DFT results

With r2SCAN, we obtain for AuBiTe<sub>2</sub> (R3m, No. 160) an electronic density of states near the Fermi level (within about 0.2 eV) of 0.549 states/eV per atom and an average Fermi velocity of 6.791 10⁵ m/s.

With PBEsol, we obtain for WMoSi4 (C2/m) (-1.5% biaxial strain in the (001) plane) an electronic density of states near the Fermi level (within about 0.2 eV) of 0.086 states/eV per atom, an energy relative to the unstrained structure of 10.49 meV/atom and a mean in-plane stress σ<sub>∥</sub> (positive = tensile) of -8.487 GPa.

With PBEsol, we obtain for MoSiC<sub>2</sub> (P3m1, No. 156) (+1.5% equibiaxial strain in (0001)) an electronic density of states near the Fermi level (within about 0.2 eV) of 0.438 states/eV per atom.

Calculations on TaNbCSi (R3m, No. 160) with LDA yield an electronic density of states near the Fermi level (within about 0.2 eV) of 0.656 states/eV per atom and an average Fermi velocity of 4.988 10⁵ m/s.

With revPBE, we obtain for PdAuSn<sub>2</sub> (P-3m1, No. 164) (under uniaxial strain of -1.5% in the [0001] direction) an electronic density of states near the Fermi level (within about 0.2 eV) of 0.388 states/eV per atom and an average Fermi velocity of 9.049 10⁵ m/s.

Calculations on W2Ta (Fmmm) (on the lattice of W2Mo) with LDA yield an electronic density of states near the Fermi level (within about 0.2 eV) of 0.423 states/eV per atom and an average Fermi velocity of 8.492 10⁵ m/s.

Calculations on Ca<sub>2</sub>In<sub>3</sub>As<sub>3</sub> (P4mm, No. 99) (under uniaxial strain of -0.5% in the [110] direction) with LDA yield an electronic density of states near the Fermi level (within about 0.2 eV) of 0.281 states/eV per atom.

With PBEsol, we obtain for Mn<sub>4</sub>GaAlB<sub>4</sub> (Cmmm, No. 65) an electronic density of states near the Fermi level (within about 0.2 eV) of 0.571 states/eV per atom, a spin polarization ratio near the Fermi energy of 26.17 % and a largest single-site spin moment (m<sub>max</sub>) of 0.383 μ_B.

Calculations on ZrMo<sub>3</sub>N<sub>4</sub> (P2/m, No. 10) with BLYP yield an electronic density of states near the Fermi level (within about 0.2 eV) of 0.495 states/eV per atom.

With PBEsol, we obtain for Pt<sub>2</sub>PdNiSi<sub>4</sub> (Pm, No. 6) an electronic density of states near the Fermi level (within about 0.2 eV) of 0.260 states/eV per atom.

With AM05, we obtain for L12 Pt3Fe (Pm-3m) (remark: not the ground state) an electronic density of states near the Fermi level (within about 0.2 eV) of 1.179 states/eV per atom, an average Fermi velocity of 2.950 10⁵ m/s, a spin polarization ratio near the Fermi energy of -37.85 % and a largest single-site spin moment (m<sub>max</sub>) of 3.185 μ_B. In the lab, Pt3Fe (Pm-3m) shows an ordered moment of 3.3 μB (Cu3Au type, for Fe, atomically ordered, neutron diffraction).

With LAK, we obtain for platinum monogermanide (P6<sub>3</sub>/mmc, No. 194) an electronic density of states near the Fermi level (within about 0.2 eV) of 0.385 states/eV per atom and an average Fermi velocity of 9.104 10⁵ m/s.

Calculations on hexagonal ordered W0.5Mo0.5PBr (#187) (at 0.5 GPa) with rev-vdW-DF2 yield an electronic density of states near the Fermi level (within about 0.2 eV) of 0.974 states/eV per atom.

With AM05, we obtain for Mn<sub>3</sub>Fe<sub>3</sub>Sn<sub>2</sub> (P-6m2, No. 187) (-1.5% equibiaxial strain in (0001)) an electronic density of states near the Fermi level (within about 0.2 eV) of 0.962 states/eV per atom, a spin polarization ratio near the Fermi energy of 9.51 % and a largest single-site spin moment (m<sub>max</sub>) of 2.048 μ_B.

With PBE, we obtain for Pt<sub>2</sub>Pd<sub>2</sub>GeSi<sub>3</sub> (Pm, No. 6) an electronic density of states near the Fermi level (within about 0.2 eV) of 0.255 states/eV per atom.

Calculations on ZrPdAuIn (P4mm) with SCAN yield an electronic density of states near the Fermi level (within about 0.2 eV) of 0.347 states/eV per atom and an average Fermi velocity of 6.647 10⁵ m/s.

Calculations on a nanosheet of MoReTe<sub>4</sub> (uniaxially strained by +2.4% along a shortest lattice vector, transverse dimensions unchanged) with PBEsol yield an electronic density of states near the Fermi level (within about 0.2 eV) of 0.383 states/eV per atom, an energy relative to the unstrained structure of 5.687 meV/atom and a uniaxial stress (tension positive) of 2.265 N/m.

Calculations on PtCoSi<sub>4</sub> (R-3m, No. 166) with PBE yield an electronic density of states near the Fermi level (within about 0.2 eV) of 0.198 states/eV per atom.

Calculations on VSnS<sub>4</sub> (P2/m, No. 10) (under uniaxial strain of +0.8% in the [001] direction) with PBE+D3(BJ) yield an electronic density of states near the Fermi level (within about 0.2 eV) of 0.454 states/eV per atom, a spin polarization ratio near the Fermi energy of 57.47 %, a largest single-site spin moment (m<sub>max</sub>) of 0.794 μ_B, an energy relative to the unstrained structure of 0.483 meV/atom and a σ (uniaxial, tension positive) of 1.020 GPa.

With PBEsol, we obtain for CuCo<sub>2</sub>BiO<sub>4</sub> (C2/m, No. 12) (under an applied pressure of 20 GPa) (remark: doubtful) an electronic density of states near the Fermi level (within about 0.2 eV) of 0.301 states/eV per atom.

Calculations on Fe<sub>3</sub>Rh (R-3m, No. 166) with PBEsol yield an electronic density of states near the Fermi level (within about 0.2 eV) of 0.912 states/eV per atom, an average Fermi velocity of 3.658 10⁵ m/s, a spin polarization ratio near the Fermi energy of -1.14 % and a largest single-site spin moment (m<sub>max</sub>) of 2.518 μ_B.

Calculations on Ge2SiC (Pmm2) (+2% uniaxial strain along [010], other dimensions held) with RPBE yield an electronic density of states near the Fermi level (within about 0.2 eV) of 0.221 states/eV per atom and an average Fermi velocity of 8.854 10⁵ m/s.

Calculations on MgZrHg<sub>6</sub> (P-6m2, No. 187) with BLYP yield an electronic density of states near the Fermi level (within about 0.2 eV) of 0.521 states/eV per atom.

With PBEsol, we obtain for HfCo (Pm-3m) (on the lattice of TiCo) an electronic density of states near the Fermi level (within about 0.2 eV) of 0.939 states/eV per atom and a largest single-site spin moment (m<sub>max</sub>) of 0.000 μ_B.

Calculations on InAlCO (P3m1, No. 156) (+2.4% equibiaxial strain in (0001)) with LAK (remark: doubtful: the average over energy may be far from the value at the Fermi level itself, and can even change the other way) yield an electronic density of states near the Fermi level (within about 0.2 eV) of 0.072 states/eV per atom.

With PBEsol, we obtain for TaWAs<sub>2</sub> (Pmm2, No. 25) an electronic density of states near the Fermi level (within about 0.2 eV) of 0.411 states/eV per atom and an average Fermi velocity of 4.405 10⁵ m/s.

With LDA, we obtain for Ag<sub>3</sub>In<sub>3</sub>Bi<sub>2</sub> (Pm, No. 6) (under an applied pressure of 6 GPa) an electronic density of states near the Fermi level (within about 0.2 eV) of 0.358 states/eV per atom.

With AM05, we obtain for BaWO3 (Pm-3m) an electronic density of states near the Fermi level (within about 0.2 eV) of 0.324 states/eV per atom.

Calculations on Mo6CoCu (Pm-3) with MS2 yield an electronic density of states near the Fermi level (within about 0.2 eV) of 1.205 states/eV per atom.

With WC, we obtain for RhRu2Al3 (P-3m1) (on the lattice of RhNi2Al3) an electronic density of states near the Fermi level (within about 0.2 eV) of 0.492 states/eV per atom.

With RPBE, we obtain for TiAl<sub>2</sub> (Cmmm, No. 65) an electronic density of states near the Fermi level (within about 0.2 eV) of 0.446 states/eV per atom.

With r2SCAN, we obtain for Ge3C (P2/m) (+2.4% biaxial strain in the (001) plane) an electronic density of states near the Fermi level (within about 0.2 eV) of 0.141 states/eV per atom, an energy relative to the unstrained structure of 11.64 meV/atom and a mean in-plane stress σ<sub>∥</sub> (positive = tensile) of 4.285 GPa.